Crystal  Space group  Case  Theory  Remark  Result
HfTiVSe6  Cm  sheet, 1 layer  r2SCAN+SOC  -  density of states within about 0.2 eV of the Fermi energy 0.332 states/eV per atom; maximum spin magnetic moment on a single atom 1.457 μB; maximum on-site orbital magnetic moment (absolute value) 0.018 μB
NbV4Fe5  #123  -  WC  -  density of states within about 0.2 eV of the Fermi energy 0.980 states/eV per atom; degree of spin polarisation around EF 50.73 %; maximum spin magnetic moment on a single atom 0.998 μB
(10-10) MgZrAl surface  #189  6.8 Å film  WC  -  density of states within about 0.2 eV of the Fermi energy 1.092 states/eV per atom
(10-10) PdNi5 surface  #164  6.6 Å film  r2SCAN meta-GGA  -  density of states within about 0.2 eV of the Fermi energy 1.018 states/eV per atom; degree of spin polarisation around EF -71.73 %; maximum spin magnetic moment on a single atom 0.978 μB
(110) Zr3ZnO surface  #63  9.7 Å film  DFT (PBEsol)  -  density of states within about 0.2 eV of the Fermi energy 0.974 states/eV per atom
(100) Hf4Se surface  #122  12.4 Å film  r2SCAN meta-GGA  -  density of states within about 0.2 eV of the Fermi energy 0.675 states/eV per atom
(100) MgCoGe surface  #129  5.8 Å film  HSE06 hybrid DFT  -  density of states within about 0.2 eV of the Fermi energy 0.537 states/eV per atom
(111) Ir6Al2B surface  #225  18.1 Å film  r2SCAN meta-GGA  -  density of states within about 0.2 eV of the Fermi energy 0.583 states/eV per atom
CaAg2GaS4  #121  -  DFT (PBEsol)  -  density of states within about 0.2 eV of the Fermi energy 0.285 states/eV per atom; shear modulus (VRH average) 19.82 GPa; Hill Young's modulus EH 53.73 GPa; elastic stiffness constant C11 123.2 GPa; elastic stiffness constant C12 68.14 GPa; elastic stiffness constant C13 31.15 GPa
(100) La2Zn2In surface  #127  14.4 Å film  HSE06 hybrid DFT  -  density of states within about 0.2 eV of the Fermi energy 0.678 states/eV per atom
IrPdSi2  P21/m  (010) surface, 5.3 Å film  r2SCAN meta-GGA  -  density of states within about 0.2 eV of the Fermi energy 0.352 states/eV per atom
(11-20) ScAgGe surface  #187  10.8 Å film  vdW-DF-cx  -  density of states within about 0.2 eV of the Fermi energy 0.520 states/eV per atom
TaIr2Ga  #139  -  DFT (PBEsol)  -  density of states within about 0.2 eV of the Fermi energy 0.275 states/eV per atom; average vF 4.051 10⁵ m/s; shear modulus (VRH average) 88.78 GPa; Hill Young's modulus EH 241.0 GPa; elastic stiffness constant C11 345.9 GPa; elastic stiffness constant C12 269.4 GPa
Zr2NbBi  P4/mmm  -  HSE06 hybrid DFT  -  density of states within about 0.2 eV of the Fermi energy 0.452 states/eV per atom; average vF 5.387 10⁵ m/s
SrAu2Sn2  #11  -  MS1  doubtful  density of states within about 0.2 eV of the Fermi energy 0.419 states/eV per atom
(100) BaIrSnGe surface  #129  6.3 Å film  DFT-LDA  doubtful  density of states within about 0.2 eV of the Fermi energy 0.466 states/eV per atom
(10-10) scandium monosulfide surface  #194  6.1 Å film  DFT (PBEsol)  -  density of states within about 0.2 eV of the Fermi energy 0.548 states/eV per atom
(10-10) Y2SnC surface  #194  6.2 Å film  r2SCAN meta-GGA  -  density of states within about 0.2 eV of the Fermi energy 0.733 states/eV per atom
(10-10) silver monofluoride surface  #194  10.6 Å film  DFT (PBEsol)  -  density of states within about 0.2 eV of the Fermi energy 0.160 states/eV per atom
(001) diyttrium carbide surface  #227  10.2 Å film  r2SCAN meta-GGA  -  density of states within about 0.2 eV of the Fermi energy 0.589 states/eV per atom
(001) Au3Ag2In surface  #10  19.2 Å film  optB88-vdW  -  density of states within about 0.2 eV of the Fermi energy 0.299 states/eV per atom
Pd3Ag4  Immm  (100) surface, 7.0 Å film  r2SCAN+D3(BJ)-ATM  -  density of states within about 0.2 eV of the Fermi energy 0.384 states/eV per atom
Mo2CSi  P-6m2  (11-20) surface, 8.9 Å film  DFT (PBEsol)  -  density of states within about 0.2 eV of the Fermi energy 0.535 states/eV per atom
(10-11) Y4RuIr2 surface  #166  8.1 Å film  DFT (PBEsol)  -  density of states within about 0.2 eV of the Fermi energy 0.584 states/eV per atom